Calculations on a complex of a F-on-O substitution and a Cl-on-O substitution in baddeleyite (O2Zr) (charge -1, spin 1/2, on the O site with 3 Zr at a mean 2.09 Å and the O site with 3 Zr at a mean 2.09 Å, about C1 symmetry) with DD-PBE0 on HSE06 geometries (remark: this charge is never the stable one) yield a total chlorine spin population of 0.01 electrons, a total fluorine spin population of 0.00 electrons, a total oxygen spin population of 0.29 electrons and a total zirconium spin population of 0.69 electrons.